Computed values

When a gallium substitutional on manganese (Ga_Mn) in cubic MnRbCsF6 (F-43m) (on 1 of 4 sublattice sites) is calculated with PBEsol, the total spin magnetic moment of the cell is 8.001 μ_B and the maximum atom-resolved spin moment is 2.431 μ_B.
We ran PBE on N substituting for O (next to 2 Sn) in Ba2SnTiO6 (P4mm) (1 in 24) and found that its total spin magnetic moment of the cell is 1 μ_B.
We ran PBE on the neutral zinc vacancy (V_Zn) in monoclinic ZnSiO3 (C2/m) (30 atoms/cell) (remark: doubtful: the moment doesn't fit the electron count, so bands are partly filled on this k-mesh) and found that its total spin magnetic moment of the cell is 1.8 μ_B and its maximum atom-resolved spin moment is 0.235 μ_B.
When Ca substituting for Sc (site 2 of 2) in Sc4InN5 (R-3m) (25% Ca) is calculated with optB88-vdW (remark: doubtful: a missing or small moment may come from starting with too little spin, or none), the total spin magnetic moment of the cell is 0.000 μ_B and the maximum atom-resolved spin moment is 0.000 μ_B.
We ran PBE on an antimony substitutional on silicon (Sb_Si) in Ga-jadeite (GaNaSi2O6) (Sb doping level: 25%) and found that its total spin magnetic moment of the cell is 0.944 μ_B and its maximum atom-resolved spin moment is 0.207 μ_B.
When a molybdenum substitutional on niobium (Mo_Nb) in sulvanite-type NbCu3Se4 (on 1 of 4 sublattice sites) is calculated with r2SCAN, the total spin magnetic moment of the cell is 0.999 μ_B and the maximum atom-resolved spin moment is 0.714 μ_B.
We ran PBEsol+D3 on the neutral gallium vacancy (V_Ga) in tetragonal GaAlN2 (P-4m2) (32 atoms/cell) (remark: doubtful: the moment doesn't fit the electron count, so bands are partly filled on this k-mesh) and found that its total spin magnetic moment of the cell is 0.500 μ_B and its maximum atom-resolved spin moment is 0.211 μ_B.
We ran PBEsol on a neutral aluminum-on-arsenic antisite defect (Al_As) (next to 1 Al and 3 In) in orthorhombic AlInAs2 (Ima2) (32 atoms/cell) (remark: doubtful) and found that its total spin magnetic moment of the cell is 0.004 μ_B.
When the neutral nitrogen vacancy (V_N) (next to 2 Ge and 1 Si) in hexagonal Ge3Si3N8 (P-6) (28 atoms/cell) is calculated with PBE (remark: doubtful), the total spin magnetic moment of the cell is 0.247 μ_B and the maximum atom-resolved spin moment is 0.029 μ_B.
When an oxygen substitutional on nitrogen (O_N) in AlN (O doping level: 25%) is calculated with PBEsol (remark: doubtful: the moment doesn't fit the electron count, so bands are partly filled on this k-mesh), the total spin magnetic moment of the cell is 0.531 μ_B and the maximum atom-resolved spin moment is 0.067 μ_B.
When the neutral sulfur vacancy (V_S) (next to 1 Sn and 2 Zr) in orthorhombic SnZrS4 (Imma) (24 atoms/cell) is calculated with r2SCAN, the total spin magnetic moment of the cell is 0.005 μ_B and the maximum atom-resolved spin moment is 0.000 μ_B.
When the neutral magnesium vacancy (V_Mg) (site 3 of 3) in orthorhombic ZnMg7O8 (Cmmm) (32 atoms/cell) is calculated with mBJ, the total spin magnetic moment of the cell is 2 μ_B and the maximum atom-resolved spin moment is 0.427 μ_B.
We ran PBEsol on the neutral aluminum vacancy (V_Al) in rhombohedral AlGa2ScO6 (R3) (40 atoms/cell) and found that its total spin magnetic moment of the cell is 3 μ_B and its maximum atom-resolved spin moment is 0.335 μ_B.
When a chlorine substitutional on selenium (Cl_Se) in antifluorite Li2Se (Fm-3m) (on 1 of 16 sublattice sites) is calculated with BLYP (remark: doubtful), the total spin magnetic moment of the cell is 0.000 μ_B and the maximum atom-resolved spin moment is 0.000 μ_B.
We ran PBEsol on a cadmium substitutional on gallium (Cd_Ga) in rhombohedral ZnGaInO4 (R3m) (on 1 of 4 sublattice sites) and found that its total spin magnetic moment of the cell is 0.944 μ_B and its maximum atom-resolved spin moment is 0.192 μ_B.
We ran LDA on an arsenic substitutional on silicon (As_Si) (site 8 of 9) in trigonal GeSi3 (P3m1) (on 1 of 36 sublattice sites) (remark: doubtful) and found that its total spin magnetic moment of the cell is 0.410 μ_B and its maximum atom-resolved spin moment is 0.034 μ_B.
We ran PBE on a copper substitutional on manganese (Cu_Mn) in rhodochrosite (MnCO3) (R-3c) (on 1 of 8 sublattice sites) and found that its total spin magnetic moment of the cell is 4 μ_B and its maximum atom-resolved spin moment is 4.490 μ_B.
When a bismuth substitutional on silicon (Bi_Si) (site 2 of 2) in tetragonal SiO2 (I-4m2) (Bi doping level: 20%) is calculated with PBEsol, the total spin magnetic moment of the cell is 1 μ_B and the maximum atom-resolved spin moment is 0.140 μ_B.
We ran HSE06 on the neutral molybdenum vacancy (V_Mo) in trigonal MoWS3Se (P3m1) (24 atoms/cell) (remark: doubtful) and found that its total spin magnetic moment of the cell is 0.000 μ_B.
We ran PBE on C substituting for N in CsLaNF (R3m) (1 in 7) and found that its total spin magnetic moment of the cell is 1 μ_B and its maximum atom-resolved spin moment is 0.566 μ_B.
When the neutral aluminum vacancy (V_Al) in rhombohedral AlGaAsSb (R3m) (28 atoms/cell) is calculated with LDA (remark: doubtful), the total spin magnetic moment of the cell is 0.249 μ_B and the maximum atom-resolved spin moment is 0.029 μ_B.
When Ti substituting for Ga in Al3GaN4 (Pm-3m) (1 in 4) is calculated with PBE, the total spin magnetic moment of the cell is 1 μ_B and the maximum atom-resolved spin moment is 0.681 μ_B.
When a nitrogen substitutional on oxygen (N_O) (4-fold site) in tetragonal TiZrSr2O6 (I4/m) (N doping level: 16.7%) is calculated with PBEsol, the total spin magnetic moment of the cell is 1 μ_B and the maximum atom-resolved spin moment is 0.491 μ_B.
We ran r2SCAN on As substituting for S (site 1 of 4) in W3MoS8 (P-6m2) (1 in 24) (remark: doubtful) and found that its total spin magnetic moment of the cell is 0.212 μ_B and its maximum atom-resolved spin moment is 0.028 μ_B.